First-principles data

LDA run on potassium chloride KCl in Pm-3m finished: isotropic shear modulus μ (Hill approximation) = 16.46 GPa, VRH Young's modulus = 41.72 GPa, C11 = 64.04 GPa, C12 = 12.83 GPa, C44 = 12.15 GPa, maximum phonon frequency at Γ (simulation cell) = 172.9 cm⁻¹; vs lab value: KCl (Fm-3m): shear modulus 10.5 GPa (isotropic-solid value); KCl (cubic, Fm-3m): Young's modulus 25 GPa (293 K, polycrystal average from single-crystal data)
rigid-ion Morse (force field) run on lithium cobalt titanium oxide Li2CoTiO4 in C2/m finished: isotropic shear modulus μ (Hill approximation) = 44.08 GPa, VRH Young's modulus = 117.9 GPa, Voigt-Reuss-Hill Poisson ratio ν_VRH = 0.337, vL (polycrystal) = 6.601 km/s, polycrystalline transverse sound velocity = 3.272 km/s, Debye temperature from elastic constants = 519.8 K
Stillinger-Weber (force field) run on Zn2Hg3SeTe4 in R3m finished: isotropic shear modulus μ (Hill approximation) = 17.04 GPa, VRH Young's modulus = 45.77 GPa, C11 = 72.15 GPa, C12 = 37.12 GPa, C13 = 34.94 GPa, C33 = 77.83 GPa
PBE+D4 run on Ba2CaNBi in P4/mmm (remark: doubtful) finished: isotropic shear modulus μ (Hill approximation) = 31.79 GPa, VRH Young's modulus = 75.76 GPa, Voigt-Reuss-Hill Poisson ratio ν_VRH = 0.192, vL (polycrystal) = 3.826 km/s, polycrystalline transverse sound velocity = 2.363 km/s, Debye temperature from elastic constants = 246.1 K